DFT results

LDA gives the (110) surface of titanium nitride (8.9 Å film) a density of states within about 0.2 eV of the Fermi level of 0.384 states/eV per atom. GGA-PBEsol predicts that the (111) surface of face-centered cubic barium (10.7 Å film) (remark: doubtful) has a density of states within about 0.2 eV of the Fermi level of 1.931 states/eV per atom.